- amorphous HfO2 with 6.7×10¹⁴ OH/cm², reaction HfCl4 → HfCl3* + Cl* at a full inhibitor layer of octylphosphonic acid (bound by OctPO3H2 + OH* → PC8H17O3* + H* + H2O; 5.0 per nm²), A = 1.19 nm², P = 10 Pa: transition-state theory on optB88-vdW//r2SCAN+rVV10 (remark: not checked against measurements; from a constrained structure, not a true saddle; one patch of a glass that a learned potential made; the final products' energy is unknown; the reference layer relaxed to a lower form; with estimated vibrations) log10 of the net rate per site in s⁻¹ at 150 °C, ignoring competing reactions -42.0, log10 of the net rate per site in s⁻¹ at 250 °C, ignoring competing reactions -34.3, log10 of the net rate per site in s⁻¹ at 350 °C, ignoring competing reactions -29.0